Si2N2O [Cmc21], B on Si's site next to a vacancy of N, charge -1, spin 1/2, about C1 symmetry, nucleus: Si with 1 O at 1.65 Å, 2 N at 1.74 to 1.77 Å and 1 Si at 2.48 Å, 3.43 Å from the atom with the most spin | HSE06 (remark: this charge is never the stable one; the isotropic part lacks core polarization) | ²⁹Si A-tensor principal component of least magnitude -454 MHz | intermediate-magnitude principal value of the ²⁹Si hyperfine tensor -456 MHz | ²⁹Si A-tensor eigenvalue of greatest magnitude -514 MHz